Task: estimate the RPBE//rev-vdW-DF2 result for Si3H8 adsorbed on Si-terminated hexagonal MoSi2(10-11) (remark: the same calculation in rev-vdW-DF2 missed its lab check).
Answer: adsorption energy (negative if bound) 0.26 eV and formation energy (against SiH4(g) and H2(g)) 0.46 eV

Q: What does LAK on r²SCAN geometries give for an O atom (bonded to 2 In, 1 Ga and 1 Zn; to 3 In and 1 Zn without the defect; 2.96 Å from the defect) at interstitial H (charge -1; as a hydroxyl; nearest metals Zn at 2.4 Å, Ga at 2.5 Å, Ga at 2.6 Å, In at 2.8 Å and Ga at 2.8 Å) in amorphous In-Ga-Zn oxide (In:Ga:Zn = 2:1:2) (remark: such values missed their lab check; a learned potential made the glass; the structure isn't a minimum in HSE06; it may ionize in a larger cell; metals trap two of the electrons, and in HSE06 such forms are almost never as stable as charge +1; includes a lasting rearrangement of the glass)?
A: The quadrupole coupling C_Q of ¹⁷O is 2.28 MHz.